First-principles data

Calculations on the ligand-exchange pathway from GaH(C₂H₅)₂ + SiH₄ to GaH₂(C₂H₅) + SiH₃CH₂CH₃ in the gas phase with transition-state theory with Eckart tunneling on ωB97M-V//ωB97X-D3(BJ) (remark: not checked against measurements) yield a log10 of the rate constant in cm³ molecule⁻¹ s⁻¹ (100 °C, high-pressure limit) of -30.4, a log10 of the rate constant in cm³ molecule⁻¹ s⁻¹ (200 °C, high-pressure limit) of -26.9, a log10 of the rate constant in cm³ molecule⁻¹ s⁻¹ (300 °C, high-pressure limit) of -24.7 and a log10 of the rate constant in cm³ molecule⁻¹ s⁻¹ (400 °C, high-pressure limit) of -23.0.
Calculations on vacancy-mediated migration of germanium in hexagonal VN (vanadium mononitride) (space group P-6m2) (substitutional on the V site, paired with a V vacancy, chemical potentials limited by the elemental phases or spontaneous vacancy formation, competing compounds neglected) with RPBE on r²SCAN geometries (remark: the same calculation in r2SCAN missed its lab check; a structure wasn't relaxed in its final electronic state; diffusion in real samples may be far faster) yield an activation energy of diffusion with equilibrium vacancies (V-rich) of 6.16 eV and an activation energy of diffusion with equilibrium vacancies (N-rich) of 4.22 eV.
With transition-state theory on r²SCAN+rVV10, we obtain for one adsorbed B atom on an W(100) substrate (remark: this method missed its lab check on barriers; the slab's magnetism may be an artefact; the prefactor is assumed, and may be tenfold off) a rate per path of hopping in the second easiest direction (25 °C) of 1.5e-25 s⁻¹, a rate per path of hopping in the second easiest direction (100 °C) of 6.7e-18 s⁻¹, a rate per path of hopping in the second easiest direction (250 °C) of 3.4e-09 s⁻¹ and a rate per path of hopping in the second easiest direction (400 °C) of 0.00023 s⁻¹.
With DFT-r2SCAN, we obtain for a Ga vacancy near the Al₂O₃/Ga-terminated GaAs(001) interface (6.1 Å into the GaAs from interface 1, the upper cation-terminated (001) face of GaAs against Al2O3, at a site bonded to 4 As, Fermi level at the VBM of GaAs, against α-Ga) (remark: one site in one model; the defect moves or rebonds away from this site; not checked against measurements) a formation energy (charge 0) of 3.92 eV.
With RPBE//rev-vdW-DF2, we obtain for Ir(CH₂CHCH₂)(CO)₃(ads) on O-precovered Ir(211) with an O areal density of 7.7 × 10^14 cm⁻² (slab area 1.82 × 10⁻¹⁴ cm² per cell) (remark: the same calculation in rev-vdW-DF2 missed its lab check on clean surfaces; an adsorbed state may be short-lived; it may split as it lands) an adsorption energy (negative if bound) of 0.53 eV and a change in adsorption energy from the clean surface (positive if weaker) of 2.25 eV.
Calculations on AbbA–CaaC–AbbA–BccB-stacked 4L GaSe (anion positions in capital letters, lowest atomic plane first) with DFT (LDA) (remark: not checked against measurements) yield a spacing between the facing atomic planes of layers 1 and 2 (from the bottom) of 3.099 Å, a spacing between the facing atomic planes of layers 2 and 3 (from the bottom) of 3.097 Å and a spacing between the facing atomic planes of layers 3 and 4 (from the bottom) of 3.098 Å.
Calculations on the reaction P-O + HBr → P-Br + H-O of one molecule with one P-O bond in borophosphosilicate glass with three B and two P to 14 Si (modelled as Si28B6P4O75) (at one 1.58 Å bond picked for a low transition state and for a low product, with the attacked P bonded to 4 O, and the leaving O to 1 P and 1 Si at an angle of 137° to the bond, with the molecule beside it, before it reacts) with r²SCAN+rVV10 (remark: the glass is a bond-switching model) yield a distance from the attacked P to the leaving O of 1.56 Å, a distance from the attacked P to the molecule's Br of 3.65 Å, a distance from the molecule's Br to the transferred H of 1.49 Å and a distance from the leaving O to the transferred H of 3.94 Å.
With r²SCAN+rVV10//rev-vdW-DF2, we obtain for atomic Cl adsorbed on Si-terminated tetragonal MoSi2(112) precovered with 3.6 (Cp) per nm² (1.65 nm² cell) (remark: the same calculation in rev-vdW-DF2 missed its lab check on clean surfaces; the search may have missed a lower arrangement of the layer; the clean surface's cell may differ in width) a change in adsorption energy from the clean surface (positive if weaker) of 0.40 eV.
With DFT-r2SCAN, we obtain for an oxygen vacancy defect adjacent to a lanthanum substitutional on aluminum (Vac_{O}–La_{Al}) in corundum (aluminium oxide) (spin-polarized, total moment 1 μB at charge state -1 and 0 μB at charge state -2) (remark: the spin is unsure; a lower electronic state was found; one charge would lose its carrier to a band; such barriers missed their lab check, and real ones can be far lower) a classical capture barrier from the configuration-coordinate curves (electron capture at charge -1) of 0.34 eV and a Marcus capture barrier (electron capture at charge -1) of 0.33 eV.
With LAK with a full core hole on r²SCAN geometries, we obtain for an O atom (neighbours Ga at 1.80 Å (which has 4 O), Ga at 1.86 Å (6 O), Ga at 2.33 Å (5 O); 3.69 Å from the defect) at an O vacancy (charge 0; the missing O was bonded to 3 Ga; nearest metals Ga at 1.3 Å, Ga at 1.4 Å, Ga at 3.0 Å, Ga at 3.2 Å and Ga at 3.5 Å) in amorphous gallium zinc oxide with an atomic Ga:Zn ratio of 5:1 (broadening width 1 eV, energies corrected to reproduce the experimental peak in ZnO) (remark: not checked against measurements; a learned potential made the glass; includes a lasting rearrangement of the glass) a peak cross-section of the O K-edge absorption (1st of 2 peaks) of 0.87 Mb and a peak cross-section of the O K-edge absorption (2nd of 2 peaks) of 0.77 Mb.
With r²SCAN on HSE06 geometries, we obtain for a calcium substitutional on gallium adjacent to a carbon substitutional on oxygen (Ca_{Ga}–C_{O}) in β-gallia (charge 0, spin 1/2, on the O site with 3 Ga at a mean 1.91 Å and the Ga site with 6 O at a mean 2.00 Å, about C1 symmetry, nucleus: Ga with 3 O at 1.84 to 1.87 Å and 1 C at 1.95 Å, 1.95 Å from the atom with the most spin) a quadrupole coupling eQVzz/h of ⁶⁹Ga of -34.3 MHz and a net spin on the atom (in its Voronoi cell) of 0.010 electrons.
Calculations on H loss from adsorbed CH₃CH(CH₃)OH to give CH₃CH(CH₃)O* and H* on Ru(0001) after preadsorption of 1.9 C5H5 per nm² (slab area 1.59 × 10⁻¹⁴ cm² per cell) with r²SCAN+rVV10//rev-vdW-DF2 (remark: the same calculation in rev-vdW-DF2 missed its lab check on clean surfaces' barriers; any barrier to entering the layer is left out) yield an energy of the transition state relative to the gas-phase reactant of -0.26 eV.
Calculations on the reaction Co(tmeda)Cl2* → Co(CH3N(CH3)CH2CHN(CH3)CH3)Cl2* + H* on Si-terminated CoSi2(111) precovered with 6.1 Co per nm² (1.49 nm² cell, tmeda: tetramethylethylenediamine) with harmonic transition-state theory on RPBE//rev-vdW-DF2 (remark: an adsorbed state may be short-lived; the barrier may be too high, as the path starts above the reactants' lowest state; may be too fast, as any rise to the separated fragments isn't counted) yield a log10 of the forward rate constant in s⁻¹ (200 °C) of -4.7, a log10 of the forward rate constant in s⁻¹ (300 °C) of -1.9 and a log10 of the forward rate constant in s⁻¹ (400 °C) of 0.2.
Calculations on the 14 non-hydroxyl O atoms (those within 4 Å of the defect) at interstitial H (charge +1; as a hydroxyl; nearest metals Zn at 2.4 Å, In at 2.5 Å, Zn at 2.7 Å, In at 2.8 Å and Ga at 2.8 Å) in a-InGaZnO (In:Ga:Zn = 3:1:2) with DFT-r2SCAN (remark: not checked against measurements; a learned potential made the glass; without the cell's charged background, about 0.2 eV higher per unit of positive charge) yield a mean initial-state O 1s binding-energy shift (relative to the same atoms without the defect) of 0.11 eV.
With RPBE//rev-vdW-DF2, we obtain for splitting of HfH(NH)* into HfH* + NH* on the mixed hafnium/nitrogen-terminated HfN(100) surface (remark: this method puts whole depositions too far uphill) a reaction energy (each species adsorbed separately) of 2.02 eV.
With DFT-r2SCAN, we obtain for a tantalum substitutional on zirconium adjacent to a hafnium substitutional on zirconium (Ta_{Zr}–Hf_{Zr}) in monoclinic zirconium oxide (in the q = +1 charge state) (remark: such values missed their lab check) an initial-state O 1s binding-energy shift from the perfect crystal (one atom 3.0 Å from the defect's centre) of 0.50 eV, an initial-state O 1s binding-energy shift from the perfect crystal (one atom 3.1 Å from the defect's centre, the lower in value of 2 sorts there) of 0.12 eV, an initial-state O 1s binding-energy shift from the perfect crystal (one atom 3.1 Å from the defect's centre, the higher in value of 2 sorts there) of 0.36 eV, an initial-state O 1s binding-energy shift from the perfect crystal (one atom 3.2 Å from the defect's centre) of 0.14 eV, an initial-state O 1s binding-energy shift from the perfect crystal (one atom 3.7 Å from the defect's centre) of 0.43 eV and an initial-state O 1s binding-energy shift from the perfect crystal (one atom 3.9 Å from the defect's centre) of 0.14 eV.